Computed values

OH-terminated α-cristobalite SiO2(101) bearing 4.9 single Si–OH groups per square nanometer, O atom (in C6H17HfN2O; bonded to H and Hf; accepting an H bond from O) of the adsorbed product of the step O-Hf(NEtMe)3* + H2O → O-Hf(NEtMe)2(OH)* + HNEtMe (earlier: Hf(NEtMe)4 binds at O-H and loses NEtMe as HNEtMe), coverage 0.61 per nm²
functional: PBEsol ΔSCF on r²SCAN+rVV10 geometries
remark: its lab check passed, but had no case like this; the product may have lower forms
binding energy Eb of the oxygen 1s level with respect to the vacuum level of the surface without adsorbates (calibrated to one measured line): 537.13 eV
EB(O 1s) − EB(substrate O 1s): -0.81 eV

surface-hydroxylated m-HfO2(-111) (2.3 OH_t and 2.3 OH_br per nm²), O atom (bonded to C and Hf; accepting an H bond from O) of intact adsorbed Hf(OMe)4, coverage 0.76 per nm²
functional: PBEsol ΔSCF on r²SCAN+rVV10 geometries
remark: its lab check passed, but had no case like this; a bond of the surface opens
binding energy Eb of the oxygen 1s level with respect to the vacuum level of the surface without adsorbates (calibrated to one measured line): 536.14 eV
EB(O 1s) − EB(substrate O 1s): 0.79 eV